Computed values

We ran LAK with a full core hole on r2SCAN geometries on an O atom (of a hydroxyl; neighbours Ga at 2.10 Å (which has 5 O), In at 2.19 Å (6 O), In at 2.28 Å (6 O); H at 0.975 Å; 0.98 Å from the defect) at interstitial H (charge +1; as a hydroxyl; nearest metals In at 2.5 Å, Ga at 2.7 Å, In at 2.7 Å, In at 2.8 Å and Ga at 2.9 Å) in amorphous InGaO_x (In/Ga = 1/1) (broadening width 1 eV, energies corrected to reproduce the experimental peak in ZnO) (remark: such values missed their lab check; a learned potential made the glass) and found that its oxygen K-edge photoabsorption onset (defined by σ reaching 0.25 Mb) is 533.86 eV, its E_centroid (O K-edge XAS, 528–548 eV) is 539.40 eV and its O K-edge NEXAFS peak energy (sole peak) is 536.2 eV.
When the band of the Mo-F stretch of F bonded to Mo (one mode per cell) at the reacting site after the step MoF6 → MoF5* + F* on clean Co(0001) (lateral cell size 0.8 nm²) is calculated with r2SCAN+rVV10 (remark: such values missed their lab check in r2SCAN+rVV10; the product may have lower forms), the ω_harm is 669 1/cm.
When the band of the skeletal bend at CH bonded to two C and Pt (mixed with the skeletal bend at Pt bonded to eight C; bend of CH bonded to two C and Pt; one mode per cell) at the reacting site after the step Pt(MeCp)Me3 → C9H15Pt* + H* (Pt(MeCp)Me3 dissociates at a C-H bond of the ring's methyl) on clean Ir(111) (lateral cell size 1.0 nm²) is calculated with GGA-PBEsol (remark: such values missed their lab check in r2SCAN+rVV10; the product may have lower forms), the ω_harm is 786 1/cm.
When the reaction O-Ni(acac)* + H2 → O-NiH* + Hacac (co-reactant's ligand exchange; following O-H* + Ni(acac)2 → O-Ni(acac)* + Hacac; the grafted Ni is bonded to one O and one OH of the surface) on hydroxylated α-cristobalite SiO2(101) with 4.9 single silanols per nm² (1.63 nm² slab cell) is calculated with transition-state theory on HSE06-D3(BJ)//r2SCAN+rVV10 (remark: r2SCAN+rVV10 missed its lab check on barriers; the products lie above the transition state), the log10 of the reaction rate per free site in s⁻¹ from the gas at 1 Torr and 100 °C is -15.2, the log10 of the reaction rate per free site in s⁻¹ from the gas at 1 Torr and 200 °C is -11.3, the log10 of the reaction rate per free site in s⁻¹ from the gas at 1 Torr and 300 °C is -8.7 and the log10 of the reaction rate per free site in s⁻¹ from the gas at 1 Torr and 400 °C is -6.9.
We ran r2SCAN+rVV10 on the reaction Sn-O + H2 → Sn-H + H-O of one molecule with one Sn-O bond in amorphous-phase SnO2 (at one typical bond) (remark: this method missed its lab check on reaction energies; a learned potential made the glass; the search is unsure in glasses with a metal; reducing the cations instead may be far more favourable; many such bonds gave no path; the attacked bond doesn't fully break) and found that its energy change on reaction, starting from the free gas and the gas-free glass (negative when favoured) is 1.07 eV.
We ran HSE06 ΔSCF on r2SCAN+rVV10 geometries on an F atom (bonded to H, and to Hf of the surface; donating an H bond to F) of intact adsorbed HF on fluorinated monoclinic HfO2(-111), with 18.3 F per nm² (coverage 0.76 per nm²) (remark: its lab check passed, but had no case like this; the surface is metastable, as it has a lower form; a bond of the surface opens) and found that its BE(F 1s) relative to E_vac of the surface prior to adsorption (single-line experimental calibration) is 693.69 eV.
We ran ωB97X-D3(BJ) on the gas-phase reaction between TaBr5 and SiHCl yielding the insertion product Ta(SiHBrCl)Br4 (remark: the bond is only partly broken in the product) and found that its ΔS_rxn at 298 K and 1 bar is -167.8 J/(mol K) and its ΔZPE_rxn is 11.0 kJ mol⁻¹.
We ran r²SCAN on a pair made of magnesium incorporated on the indium sublattice and beryllium incorporated on the indium sublattice in zinc-blende InP (charge 0, Cs symmetry, local vibrational mode: the 7th highest of 11 found about its light atoms, in a phonon gap) (remark: its lab check passed, but had no case like this; the defect has a further local mode, which wasn't calculated; further local modes may be missing) and found that its harmonic vibrational wavenumber is 243 1/cm.
We ran GGA-PBEsol on a single Fe atom adsorbed on monolayer MoSe2 (remark: the same calculation in r2SCAN+rVV10 missed its lab check on metal adatoms) and found that its adsorption energy referenced to the isolated gas-phase atom (negative if bound) is -2.404 eV.
We ran r2SCAN+rVV10 on the reaction Ga-O + HBr → Ga-Br + H-O of one molecule with one Ga-O bond in amorphous InGaZnO4 (at one 1.89 Å bond picked as typical, with the attacked Ga bonded to 5 O, and the leaving O to 2 Ga, 1 Zn and 1 In at angles of 97°, 99° and 136° to the bond, in the product) (remark: a learned potential made the glass; other bonds change too; the molecule falls apart with no barrier; the attacked bond doesn't fully break) and found that its leaving-group distance d(Ga–O_lg) at the attacked Ga is 1.97 Å, its distance between the attacked Ga and the Br of the molecule is 2.95 Å, its Br(molecule)–H(transferred) distance is 2.94 Å and its distance between the leaving O and the transferred H is 0.99 Å.
When one triplet O2 molecule in amorphous-phase Zr2Al2O7 (lowest-energy site in one cell, centered 1.73 Å from the nearest atom of the pristine glass, shortest O–O contact 2.46 Å) is calculated with r2SCAN on r2SCAN+rVV10 geometries (remark: not checked against measurements; a learned potential made the glass; bonds of the glass change; the search can miss sites where the gas takes an electron or reacts), the binding energy of the dissolved species in the host (free gas as zero, negative if bound) is 0.94 eV.
We ran GGA-PBEsol on a single Nb adatom at a close-packed step on vicinal Cu(100) (remark: the adatom is metastable, as it's lower once it enters or rearranges the surface; functionals disagree on its spin) and found that its energy change on moving from the terrace to the foot of the step is -0.828 eV.